Simulation summary

At the HISS level, the (100) surface of FrAgF5 (C2/m) (8.9 Å film) shows a vacuum work function of 9.60 eV.
According to PBEsol, a (11$\bar{2}$0) surface slab of LaAuGe (lanthanum gold germanide) (about 9 Å thick (on the ordered crystal's own axes)) has a vacuum work function of 3.72 eV.
At the LDA level, the (1 1 0) facet of WIr$_{2}$In intermetallic (P4/mmm, tetragonal) (16.1 Å film) shows a vacuum work function of 4.62 eV.
According to LDA, the (1 1 0) facet of Zr$_{3}$Fe$_{2}$Cu intermetallic (P4/mmm, tetragonal) (4.4 Å film) has a vacuum work function of 4.01 eV.
According to HSE06, the (1 0 0) facet of BaRu$_{2}$Ge$_{2}$ (barium ruthenium germanide) (Fddd, orthorhombic) (11.0 Å film) has a vacuum work function of 3.81 eV.
According to r2SCAN, the (101) surface of Hf2Ti4In2C (I4/mmm) (14.7 Å film) has a vacuum work function of 4.34 eV.
According to HSE06, the (010) surface of MnFe3Co2 (Cmmm) (11.9 Å film) has a vacuum work function of 4.71 eV.
According to PBEsol, a (001) film of MoNi2 (about 11 Å thick, with Pt for the outermost Ni) has a vacuum work function of 4.81 eV.
At the r2SCAN+SOC level, the (100) surface of Pt2AgZn2 (P4/mbm) (3.7 Å film) shows a vacuum work function of 4.83 eV.
At the PBEsol level, a (100) surface slab of YPdAs (yttrium palladium arsenide) (about 14 Å thick (on the ordered crystal's own axes)) shows a vacuum work function of 2.56 eV.
According to r2SCAN+SOC, the (1 0 0) facet of WPtAu intermetallic (P4/nmm, tetragonal) (4.2 Å film) has a vacuum work function of 4.85 eV.
According to LDA, the (1 0 0) facet of BaAuNiSn$_{2}$ intermetallic (P4/nmm, tetragonal) (9.4 Å film) has a vacuum work function of 3.87 eV.
At the rev-vdW-DF2 level, the (1 0 1) facet of Ti$_{2}$TaSi$_{2}$ (titanium tantalum silicide) (P4/mbm, tetragonal) (9.0 Å film) shows a vacuum work function of 4.10 eV.
At the rVV10 level, a two-dimensional (2D) nanosheet of ordered WSe$_{0.5}$Te$_{1.5}$ (Pm, monoclinic) (2 layers) (remark: doubtful) shows a vacuum work function of 4.47 eV.
According to r2SCAN+SOC, the (0 0 1) BaAsF surface (Cmcm, orthorhombic) (10.8 Å film) (remark: doubtful) has a vacuum work function of 2.79 eV.
According to PBEsol, a (100) surface slab of LaAuGaAl$_{2}$ intermetallic (about 9 Å thick ({100} on the underlying tetragonal axes)) has a vacuum work function of 4.07 eV.
At the PBEsol level, the (1 1 0) facet of MoMnFeGa intermetallic (F$\bar{4}$3m, cubic) (8.2 Å film) shows a vacuum work function of 4.81 eV.
According to r2SCAN, the (1 1 0) facet of LaSc$_{2}$Al$_{3}$ intermetallic (P4/mmm, tetragonal) (4.9 Å film) has a vacuum work function of 3.08 eV.
At the r2SCAN level, the (100) surface of Fe5Rh (C2/m) (4.3 Å film) shows a vacuum work function of 3.61 eV.
According to LDA, the (11$\bar{2}$0) facet of Ir$_{3}$Pt intermetallic (R$\bar{3}$m, rhombohedral) (8.2 Å film) has a vacuum work function of 4.95 eV.
According to r2SCAN, a (101) film of Ca2ScPd3 (about 10 Å thick (on the ordered crystal's own axes), with La for the outermost Ca) has a vacuum work function of 2.95 eV.
At the r2SCAN level, the (1 1 0) facet of Fe$_{7}$Co intermetallic (Fmmm, orthorhombic) (5.9 Å film) (remark: doubtful) shows a vacuum work function of 4.89 eV.
According to BEEF-vdW, the (101) surface of Zr2Nb2Pd (I4/mmm) (13.1 Å film) has a vacuum work function of 3.44 eV.
At the LDA level, the (11$\bar{2}$0) facet of UHg$_{2}$ intermetallic (P6/mmm, hexagonal) (12.7 Å film) shows a vacuum work function of 4.32 eV.
According to HSE06, a neutral vacant S site in a sheet of MnS$_{2}$ (manganese sulfide) (36-atom cell) (remark: doubtful) has a vacuum work function of 6.12 eV.
At the MS1 level, the (11$\bar{2}$0) facet of HfWN (hafnium tungsten nitride) (P3m1, trigonal) (6.2 Å film) shows a vacuum work function of 3.26 eV.
At the r2SCAN+rVV10 level, As substituting for S (site 2 of 2) in a sheet of Mo3S2Se4 (25% As) (remark: doubtful) shows a vacuum work function of 5.55 eV.
According to r2SCAN+rVV10, the (0 0 1) facet of BaNiSi (barium nickel silicide) (Cmce, orthorhombic) (7.5 Å film) has a vacuum work function of 4.03 eV.
According to r2SCAN-L, the (1 0 0) facet of YNiZnSi$_{2}$ (yttrium nickel zinc silicide) (I$\bar{4}$m2, tetragonal) (7.8 Å film) has a vacuum work function of 4.15 eV.
At the PBEsol+SOC level, the (1 1 0) facet of CrIr intermetallic (P4/mmm, tetragonal) (5.6 Å film) (remark: doubtful) shows a vacuum work function of 5.06 eV.
At the AM05 level, the (10$\bar{1}$0) facet of PdNiSn$_{2}$ intermetallic (P$\bar{3}$m1, trigonal) (10.4 Å film) shows a vacuum work function of 4.11 eV.
At the r2SCAN+rVV10 level, the (10$\bar{1}$0) facet of YNiIn intermetallic (P$\bar{6}$2m, hexagonal) (19.1 Å film) shows a vacuum work function of 3.35 eV.